tetragonal La2RhPd3Sb4 [P-4m2, No. 115]
functional: DFT (r2SCAN)
density of states at the Fermi energy: 0.41 per eV per atom

hexagonal Zr5Ga4 [P63/mcm, No. 193]
functional: DFT (r2SCAN)
density of states at the Fermi energy: 0.85 per eV per atom